According to HSE06-D3(BJ)//r²SCAN+rVV10, the reaction O-[C5H13O2Si]* + MoCl5 → O-MoCl4* + [C5H13O2Si]Cl at a full inhibitor layer of trimethoxy(propyl)silane (bound by Si(nPr)(OMe)3 + H* → SiC5H13O2* + CH4O; 2.8 per nm²), less one molecule per cell, on amorphous SiO₂ with 4.1 OH/nm² (1.45 nm² supercell) (remark: not checked against measurements; one patch of a glass that a learned potential made; the slab has a lower form) has an E_TS relative to the separated reactants of 1.37 eV, a surface reaction barrier starting from the adsorbed state of 2.59 eV, a final-state energy with products adsorbed, relative to reactants at infinite separation of -0.37 eV and a ΔE_r for non-interacting reactants going to non-interacting products of 0.08 eV.
At the r²SCAN+rVV10 level, the reaction MoO2Cl2 → MoO2Cl* + Cl* at a full inhibitor layer of butanal (bound by butanal → C4H7O* + ½ H2; 5.6 per nm²) on bare TiN(100) (1.78 nm² cell) (remark: not checked against measurements; from a constrained structure, not a true saddle; the top may be a constrained point on the way into the layer) shows an E_TS relative to the separated reactants of 0.22 eV and a shift of the transition-state energy by the inhibitor, inhibited less uninhibited surface, each at its best site of 4.18 eV.
According to ωB97M-V//r²SCAN+rVV10, the reaction [C6H5N]H* + AlMe3 → [C6H5N]AlMe2* + CH4 (AlMe3 = trimethylaluminium) at a full inhibitor layer of aniline (bound by aniline + OH* → C6H6N* + H2O; 4.5 per nm²), less one molecule per cell, on amorphous Al₂O₃ with 7.2 OH/nm² (1.11 nm² supercell) (remark: not checked against measurements; one patch of a glass that a learned potential made; the slab has a lower form) has an E_TS relative to the separated reactants of 0.04 eV, a surface reaction barrier starting from the adsorbed state of 1.14 eV, a final-state energy with products adsorbed, relative to reactants at infinite separation of -1.34 eV and a ΔE_r for non-interacting reactants going to non-interacting products of -1.33 eV.
According to ωB97M-V//r²SCAN+rVV10, the reaction Mo(CO)6 → Mo(CO)5* + CO at a full inhibitor layer of CF3COOH (bound by CF3COOH + NH2* → C2O2F3* + NH3; 3.4 per nm²) on amorphous Si₃N₄ with surface densities of 4.3 NH₂ and 4.3 NH per nm² (1.16 nm² supercell) (remark: not checked against measurements; from a constrained structure, not a true saddle; its edge-sharing tetrahedra may be unusually reactive; one patch of a glass that a learned potential made; the slab has a lower form) has an E_TS relative to the separated reactants of 1.06 eV, a surface reaction barrier starting from the adsorbed state of 1.76 eV and a shift of the transition-state energy by the inhibitor, inhibited less uninhibited surface, each at its best site of 0.49 eV.
According to r²SCAN+rVV10, the reaction Ru(tmm)(CO)3 → Ru(tmm)(CO)2* + CO* (Ru(tmm)(CO)3 = tricarbonyl(trimethylenemethane)ruthenium) at a full inhibitor layer of acetylacetone (enol) (bound by Hacac → C5H7O2* + ½ H2; 2.5 per nm²), less one molecule per cell, on bare Ru(0001) slab (1.57 nm² supercell) (remark: not checked against measurements; the top may be a constrained point on the way into the layer) has an E_TS relative to the separated reactants of -0.16 eV and a shift of the transition-state energy by the inhibitor, inhibited less uninhibited surface, each at its best site of 3.78 eV.
At the r²SCAN+rVV10 level, the reaction Hf(NMe2)4 → Hf(NMe2)3* + NMe2* (Hf(NMe2)4 = tetrakis(dimethylamido)hafnium) at a full inhibitor layer of C6H6 (bound by C6H6 → C6H5* + ½ H2; 2.7 per nm²) on bare W(110) (1.48 nm² cell) (remark: not checked against measurements; from a constrained structure, not a true saddle; the inhibitors move aside, over an unknown barrier) shows an E_TS relative to the separated reactants of 2.04 eV, a surface reaction barrier starting from the adsorbed state of 3.00 eV and a shift of the transition-state energy by the inhibitor, inhibited less uninhibited surface, each at its best site of 5.63 eV.
According to r²SCAN+rVV10, the reaction [C5H13O2Si]* + Ru(EtCp)2 → EtCp* + [C5H13O2Si]Ru(EtCp)* (Ru(EtCp)2 = bis(ethylcyclopentadienyl)ruthenium) at a full inhibitor layer of trimethoxy(propyl)silane (bound by Si(nPr)(OMe)3 + H* → SiC5H13O2* + CH4O; 2.5 per nm²) on amorphous HfO2 with 6.7 OH per nm² (1.19 nm² cell) (remark: not checked against measurements; from a constrained structure, not a true saddle; one patch of a glass that a learned potential made) has an E_TS relative to the separated reactants of 4.12 eV and a surface reaction barrier starting from the adsorbed state of 4.87 eV.